HSE06 run on monoclinic ordered Cu2Zn0.5Cd0.5GeSSe3 (Cm, #8) finished: calculated direct band gap = 1.080 eV
r2SCAN run on Ga2Si2O7 (C2/m) finished: calculated direct band gap = 4.485 eV
PBEsol run on Ba6ZrO8 (Fm-3m) finished: calculated direct band gap = 2.669 eV
HSE06 run on Cd3Be2STe4 (Cm) finished: calculated direct band gap = 1.997 eV, arithmetic mean of the Voigt and Reuss shear moduli = 22.76 GPa, isotropic Young's modulus in the Voigt–Reuss–Hill (VRH) scheme = 59.09 GPa, Poisson's ratio (Voigt–Reuss–Hill average) = 0.298, aggregate compressional wave velocity V_P = 3.821 km s⁻¹, transverse acoustic velocity v_T in polycrystalline form = 2.050 km s⁻¹